w-GaN:Sc with Sc at 16.7% of cation sites, zero stress, single Ga<sub>40</sub>Sc<sub>8</sub>N<sub>48</sub> SQS, lowest-energy unconstrained switching path found, 48 f.u. reversed by r2SCAN (remark: not checked against measurements) → polarization reversal barrier 97.8 meV per formula unit
FSG (SiOF) with 7 at.% F (modeled as Si<sub>36</sub>F<sub>8</sub>O<sub>68</sub>), reaction Si-O + HF → Si-F + H-O of one molecule with one Si-O bond, for the bond that gave the lowest TS in the search by r2SCAN on r2SCAN+rVV10 geometries (remark: barely checked against measurements; the glass is a bond-switching model; probably about 0.2 eV too low, to judge by coupled cluster on molecules; the attacked bond doesn't fully break) → barrier height from the molecule's lowest-energy configuration adjacent to the bond 1.01 eV
NH<sub>2</sub>/NH-terminated β-Si<sub>3</sub>N<sub>4</sub>(0001) (6.0 NH<sub>2</sub>/nm², 6.0 NH/nm²), etch step (*N)2(*NH)SiH + HF(g) → (*N)2SiHF···*NH2 (HF adding across the Si-N back bond (to *NH)), lateral cell size: 1.50 nm² by r2SCAN+rVV10 → ZPE correction to E<sub>a</sub> (adsorbed state → TS) 0.06 eV, ZPE correction to the transition-state energy relative to the separated reactants 0.11 eV, zero-point vibrational energy (ZPVE) correction to the pre-reaction adsorption energy 0.05 eV, ΔZPE_rxn (separated reactants → product) 0.16 eV
InGaZnO4 (P2/m), Rh on Ga's site, with its cations ordered, net spin 2 μB at charge 0 and 1 μB at charge -1 by DD-r2SCAN (remark: such barriers missed their lab check, and real ones can be far lower) → classical barrier for electron capture at charge state 0 (configuration-coordinate diagram) 0.04 eV, Marcus barrier height for electron trapping at the defect with charge 0 0.04 eV, Marcus hole-capture barrier, q = -1 1.35 eV
reaction IrCp(CO)2* + O* → Ir(CO)2* + cyclo[CH(O)CHCHCHCH]* on Ir(211) by RPBE//rev-vdW-DF2 (remark: a pose with a barely broken bond is lower; a much lower path may exist; only an estimate, as no saddle converged) → activation energy relative to the separately adsorbed reactants 2.65 eV
Sc-substituted GaN in the zinc blende structure, with a Sc cation site fraction of 4.17%, unstressed, disorder represented by a single Ga<sub>46</sub>Sc<sub>2</sub>N<sub>48</sub> quasirandom cell by r2SCAN+rVV10 → a-axis length 4.505 Å
hydroxylated (-111) face of monoclinic-phase HfO<sub>2</sub> bearing 2.3 terminal and 2.3 bridging OH groups per square nanometer, Hf atom (in C12H27HfO3; bonded to 3 O, and to 2 O of the surface) of the adsorbed product of the step O-H* + Hf(OtBu)4 → O-Hf(OtBu)3* + tBuOH, at a coverage of 0.76/nm² by HSE06 ΔSCF on r2SCAN+rVV10 geometries (remark: its lab check passed, but had no case like this; the product may have lower forms; less sure for a transition metal in a compound) → binding energy offset of the hafnium 4f7/2 photoemission peak from the substrate's own peak 0.08 eV
Si<sub>28</sub>B<sub>6</sub>P<sub>4</sub>O<sub>75</sub> glass (a borophosphosilicate with Si, B and P in the atomic proportions 14:3:2), reaction B-O + H2 → B-H + H-O of one molecule with one B-O bond, one typical site, d(B–O) = 1.35 Å, ∠B–O–Si = 142°, attacked B coordination 3 O, leaving O coordination 1 B + 1 Si by transition-state theory on r2SCAN+rVV10 (remark: not checked against measurements; the glass is a bond-switching model; may be several orders of magnitude too high; no tunnelling or back reaction) → log10 of the reaction rate constant k in s⁻¹ at 25 °C, starting from the molecular precursor state beside the bond -26.5, log10 of the rate in s⁻¹, normalized per bond, at the equilibrium gas loading for 1 bar and 25 °C -29.7
solid Ga(iPr-amd)3, molecular crystal, space group R3, 1 formula unit per primitive cell, hypothetical packing copied from the In analogue, an ordered model of a disordered crystal by PBE0-D4//rev-vdW-DF2 (remark: the same calculation in rev-vdW-DF2 missed its lab check on differences between like compounds; melting and decomposition are ignored; this method overstates metal-organics' vapor pressures, on average over tenfold) → log10 of the vapor pressure in Pa at 25 °C -0.8, log10 of the vapor pressure in Pa at 125 °C 4.1, log10 of the vapor pressure in Pa at 175 °C 5.7, log10 of the vapor pressure in Pa at 225 °C 7.0, temperature for a sublimation pressure of 1 Torr 350 K
[Si(C<sub>2</sub>O<sub>4</sub>)(OH)<sub>4</sub>]2− in water, octahedral, singlet, ligand bound by 2 carboxyl O; ligand, in any protonation state: oxalate by B3LYP-D4/C-PCM with no outer waters → Si–O(carboxyl) distance 1.941 Å, shortest silicon–hydroxide bond length 1.741 Å, maximum Si–O bond length to a hydroxide ligand 1.752 Å
clean Ru(0001), ordered monolayer of the phosphonic acid C12H24F3O3P (R-PO(OH)2 → RPO3H* + ½ H2, R = 12,12,12-trifluorododecyl), 2-molecule cell, 4.54 molecules/nm² by rev-vdW-DF2 (remark: this kind of calculation missed its lab check; such changes were mostly too negative) → change in work function after coating (Δφ) -1.21 eV
SiOCH model surface of methylated a-SiO<sub>2</sub> (2.8 Si-CH<sub>3</sub>/nm², 1.4 OH/nm²), reaction [C2H3O2]* + Ru(cymene)(chd) → [C2H3O2]Ru(cymene)* + chd (Ru(cymene)(chd) = (1,3-cyclohexadiene)(p-cymene)ruthenium) at a full inhibitor layer of acetic acid (bound by AcOH + OH* → C2H3O2* + H2O; 0.7 per nm²), 1.45 nm² periodic slab model by r2SCAN+rVV10 (remark: not checked against measurements; from a constrained structure, not a true saddle; one patch of a glass that a learned potential made; the constraint may raise the top; the slab may have a lower form; the true top may be higher) → TS energy relative to separated reactants 2.51 eV, barrier height measured from the adsorbed state 3.27 eV
Si–Si bond scission by aqueous HF<sub>2</sub>⁻ in SiH(GeH<sub>3</sub>)(SiH<sub>3</sub>)-SiH<sub>3</sub> (SiGe cluster model), 3 extra explicit H2O, [etchant] = 1 M, associative pathway by ωB97M-V/C-PCM//B3LYP-D4 (remark: this method missed its lab check; the change with temperature is unreliable) → decadic logarithm of the Eyring–Polanyi rate per bond in s⁻¹ at 80 °C with etchant at 1 mol dm⁻³ -7.2
N on O's site in amorphous In-Ga-Zn oxide (In:Ga:Zn = 1:4:1), mean over sites by HSE06 (relaxed in HSE06) (remark: a learned potential made the glass; not checked against measurements, and a related check on crystals missed) → energy change on filling the oxygen vacancy from ½N<sub>2</sub> (charge 0 before and -1 after, Fermi level at the conduction band edge, negative if favourable) -0.22 eV, energy change on filling the oxygen vacancy from ½N<sub>2</sub> (charge +2 before and -1 after, Fermi level at the conduction band edge, negative if favourable) -0.86 eV
O-loss channel forming Ta(O)H⁻ in DEA to gaseous TaO<sub>2</sub>H by B2GP-PLYP-D3(BJ)//ωB97X-D3(BJ) (remark: not checked against measurements; spin-contaminated) → thermodynamic threshold (T = 0 K) 6.18 eV
bare MgO(100) surface, Si atom (bonded to 3 H and N, and to O of the surface) of intact adsorbed trisilylamine, at a coverage of 0.71/nm² by HSE06 ΔSCF on r2SCAN+rVV10 geometries (remark: its lab check passed, but had no case like this; at best metastable, as a reacted form is lower) → Si 2p3/2 XPS peak position on a binding-energy scale zeroed at the adsorbate-free surface's vacuum level and calibrated with one measured line 105.58 eV
bare TiN(100) surface, reaction Ru(EtCp)2 → C14H17Ru* + H* (by C-H scission, on the surface's metal atoms; Ru(EtCp)2 = bis(ethylcyclopentadienyl)ruthenium) at a full inhibitor layer of hexafluoroacetylacetone (enol) (bound by Hhfac → C5HO2F6* + ½ H2; 2.8 per nm²), 1.78 nm² periodic slab model by r2SCAN+rVV10 (remark: not checked against measurements; from a constrained structure, not a true saddle; its electronic state is in doubt) → TS energy relative to separated reactants 2.44 eV, barrier height measured from the adsorbed state 3.08 eV, shift of the transition-state energy by the inhibitor, inhibited less uninhibited surface, each at its best site 2.11 eV
gas-phase HfCl<sub>2</sub>(NH<sub>2</sub>)<sub>2</sub> fragmenting into HfCl(NH<sub>2</sub>)<sub>2</sub> and atomic chlorine by B2GP-PLYP-D3(BJ)//ωB97X-D3(BJ) (remark: not checked against measurements) → bond strength (BDE, 0 K) 5.41 eV
the reaction Mo(OH)F4* → MoF4* + OH* on Mo(110) by r2SCAN+rVV10//rev-vdW-DF2 (remark: the same calculation in rev-vdW-DF2 missed its lab check) → E<sub>TS</sub> − E<sub>IS</sub>, with the adsorbed reactant as initial state 0.14 eV
amorphous oxide with a metal composition of In:Ga:Zn = 1:2:1, Zn atom (with a share of the trapped electrons; neighbours O at 1.94, 1.96 and 2.12 Å; nearest metal In at 2.57 Å; 2.65 Å from the defect) at interstitial H (charge -1; as a hydroxyl; nearest metals Ga at 2.5 Å, Ga at 2.6 Å, Zn at 2.6 Å, In at 2.8 Å and Ga at 2.8 Å) by HSE06 on r2SCAN geometries (remark: such values missed their lab check; a learned potential made the glass; it may ionize in a larger cell; metals trap two of the electrons, and in HSE06 such forms are almost never as stable as charge +1; the sign means little, as η is near 1) → ⁶⁷Zn C_Q 14.6 MHz, EFG asymmetry parameter η 0.98
Si(100)-(2×1), with one Cl on each dimer atom, etch step (*Si)GeCl3 + Cl(g) → *Si• + GeCl4(g) (Cl• breaking the last Ge-Si back bond, from the Ge side; once the site has reacted with 2 Cl2; Ge in place of the reacting Si atom), 1.18 nm² cell by HSE06-D3(BJ)//r2SCAN+rVV10 (remark: this method missed its lab check on barriers; a lower path may exist; includes the strain of a crowded layer; its electronic state is in doubt; semilocal DFT tends to lower or remove radicals' barriers) → backward barrier from the adsorbed product state 4.21 eV
an O vacancy with added N near the interface of amorphous Al2O3 on amorphous InGaZnO4, 0.7 Å into the amorphous InGaZnO4 from interface 2 by HISS (remark: one site in one model; not checked against measurements) → dissociation energy for release of a free N atom, defect charge q = +1 in both initial and final states 5.03 eV, dissociation energy for release of a free N atom, defect charge q = 0 in both initial and final states 4.84 eV
wurtzite ZnO (P63mc), Sb on Zn's site, charge +1, no free-carrier scattering, 1e20 defects/cm³ by HSE06 (partly with r2SCAN force constants) + T-matrix and Boltzmann transport (remark: the same calculation in r2SCAN missed its lab check on dopants that give free carriers) → average phonon-defect relaxation rate 1/τ at 1.5 THz, mass mismatch only 0.90 ns⁻¹, average phonon-defect relaxation rate 1/τ at 2 THz, mass mismatch only 4.5 ns⁻¹, average phonon-defect relaxation rate 1/τ at 3 THz, mass mismatch only 31 ns⁻¹, average phonon-defect relaxation rate 1/τ at 4 THz, mass mismatch only 20 ns⁻¹
the gas-phase dissociative ionization e⁻ + GeCl4(PMe3) → GeCl3(PMe3) + Cl⁺ + 2 e⁻ by PBE0-D3(BJ)//ωB97X-D3(BJ) (remark: not checked against measurements) → thermodynamic threshold (T = 0 K) 16.13 eV